Calculated properties

Crystal & Case & Theory & Remark & Quadrupole coupling C_Q of ¹⁷O [MHz] & Field-gradient asymmetry η \\
\hline
amorphous InGaZnO4 with a low mass density of 5.24 g cm⁻³ & O atom (bonded to 2 Ga and 1 Zn; 3.86 Å from the defect) at an O vacancy (charge +2; the missing O was bonded to 1 In, 1 Ga and 1 Zn; nearest metals In at 2.6 Å, Zn at 2.9 Å and Zn at 3.4 Å) & DFT-r2SCAN & such values missed their lab check; a learned potential made the glass; includes a lasting rearrangement of the glass & 5.23 & 0.37 \\